First-principles data

crystal & space group & system & method & remark & result \\
\hline
wurtzite GaN & P63mc & Ca_{Ga}–Li_{i} pair, charge +1, spin 1/2, about Cs symmetry, nucleus: Ga with 4 N at 1.93 to 1.95 Å, 3.27 Å from the atom with the most spin & r²SCAN on HSE06 geometries & - & nuclear quadrupole coupling constant (NQCC) of gallium-69 -4.01 MHz; atomic spin population (Voronoi partitioning) -0.003 electrons \\
β-Ga2O3 & - & Ag_{Ga} defect, charge +1, spin 1/2, on the Ga site with 6 O at a mean 2.00 Å, about C1 symmetry, nucleus: Ga with 4 O at 1.83 to 1.85 Å, 1.85 Å from the atom with the most spin & r²SCAN on HSE06 geometries & - & nuclear quadrupole coupling constant (NQCC) of gallium-69 12.5 MHz; atomic spin population (Voronoi partitioning) 0.001 electrons \\
4H-SiC & P63mc & Ga on Si's site next to interstitial H, 4H polytype, charge -1, spin 1/2, on the quasi-cubic site of Si, about Cs symmetry, nucleus: Ga with 4 C at 1.99 to 2.01 Å, part of the defect, 2.42 Å from the atom with the most spin & HSE06 hybrid DFT & this charge is never the stable one & nuclear quadrupole coupling constant (NQCC) of gallium-69 -3.55 MHz; electric field gradient asymmetry parameter 0.48; atomic spin population (Voronoi partitioning) 0.008 electrons; local s-channel spin population (PAW-sphere projection) 0.004 electrons; site-projected net spin of p character (PAW sphere) 0.005 electrons \\
alpha-quartz SiO2 & - & Ga_{Si}–P_{Si} pair, charge +1, spin 1/2, about C1 symmetry, nucleus: Ga with 4 O at 1.75 to 1.92 Å, part of the defect, 1.92 Å from the atom with the most spin & PBEsol on HSE06 geometries & HSE06, which gave the structure, may spread the hole too far; the sign means little, as η is near 1 & nuclear quadrupole coupling constant (NQCC) of gallium-69 -38.5 MHz \\
α-Al2O3 & R-3c & C on O's site next to Ga on Al's site, charge -1, spin 1/2, about C1 symmetry, nucleus: Ga with 1 C at 1.86 Å and 5 O at 1.92 to 2.20 Å, part of the defect, 1.86 Å from the atom with the most spin & DD-PBE0 on HSE06 geometries & - & nuclear quadrupole coupling constant (NQCC) of gallium-69 -59.9 MHz; atomic spin population (Voronoi partitioning) 0.016 electrons \\
rutile TiO2 & P42/mnm & Ga on Ti's site next to a vacancy of O, charge 0, spin 1/2, about C1 symmetry, nucleus: Ga with 5 O at 1.83 to 1.95 Å, part of the defect, 7.3 Å from the atom with the most spin & PBEsol on HSE06 geometries & the defect's images may have set the spin's place & nuclear quadrupole coupling constant (NQCC) of gallium-69 13.8 MHz; atomic spin population (Voronoi partitioning) 0.001 electrons \\